Simulation summary

Crystal & Space group & System & Theory & Result \\
\hline
tetragonal Fe$_{2}$GaNi & I4/mmm, no. 139 & (100) facet, 6.9 Å thick film & r2SCAN & work function 4.43 eV \\
monoclinic Mg$_{2}$SrZn$_{9}$ & C2/m, no. 12 & V$_{Zn}^{0}$ (site 2 of 3), supercell size: 36 atoms & r²SCAN+rVV10 & density of states within about 0.4 eV of the Fermi energy 0.281 states/eV per atom \\
Ta2Ti3C5 & R-3m & neutral Ti vacancy (site 2 of 2), 40-atom cell & r2SCAN & average outward breathing displacement of the defect's nearest neighbours 0.066 Å; maximum host-atom displacement Δr$_{max}$ 0.074 Å \\
rhombohedral Br$_{6}$Cu$_{2}$Sn & R$\bar{3}$, no. 148 & freestanding sheet, layer count 2 & HSE06+D3 & CBM depth below vacuum 5.05 eV \\
RaThN2 & P63/mmc & neutral Th-on-Ra antisite, 32-atom cell, from the pure elements & PET-MAD-S 1.6+D3(BJ) (machine-learned potential) & energy of formation -1.64 eV \\
monoclinic InK$_{3}$P$_{2}$ & C2/c, no. 15 & - & SOGGA & calculated largest energy gap near the Fermi level 0.858 eV; calculated ε(lowest unoccupied) − ε(highest occupied) 0.858 eV \\
tetragonal Al$_{2}$MgPt$_{5}$ & I4/mmm, no. 139 & - & r²SCAN+D3(BJ)-ATM & density of states within about 0.2 eV of the Fermi energy 0.292 states/eV per atom \\
rhombohedral Cd$_{2}$MgSe$_{5}$Zn$_{2}$ & R3m, no. 160 & (11$\bar{2}$0) facet, 6.2 Å thick film & r2SCAN & VBM depth below vacuum 5.95 eV \\